Computed values

At the r2SCAN with HSE06 band edges level, a Ga-on-Ag antisite in Ag2Ga2TeS3 (space group C2) (remark: further charges may be stable) shows a charge-state transition level (2+/0) referenced to the VBM of 1.04 eV and a charge-state transition level (2+/0) under the CBM of 0.88 eV.
According to r2SCAN+rVV10, the (010) Ba(OH)2·H2O surface (space group Pmc21) (top layer OH, then 2 H) has a change in distance of the outermost O atoms from the slab midplane on relaxation of -0.40 angstrom and a change in distance of the outermost H atoms from the slab midplane on relaxation of 0.48 angstrom.
According to r²SCAN, a randomly mixed alloy of MnAl0.75Ir0.25 (space group P4/mmm) has an average volume per atom of 14.1 Å³/atom.
According to PBE0, a La substitutional on Zr complexed with a Ti substitutional on Zr in monoclinic zirconia (space group P21/c) has an association energy (La_Zr⁰ + Ti_Zr⁰ -> (La_Zr-Ti_Zr)⁰, > 0 is attractive) of 0.65 eV, an association energy (La_Zr¹⁻ + Ti_Zr⁰ -> (La_Zr-Ti_Zr)¹⁻, > 0 is attractive) of 0.39 eV and an association energy (La_Zr¹⁻ + Ti_Zr¹⁻ -> (La_Zr-Ti_Zr)²⁻, > 0 is attractive) of 0.01 eV.